DFT results

Task: estimate the DFT-r2SCAN result for hexagonal Laves phase TaFe2.
Answer: net magnetization 1.4 μ_B/atom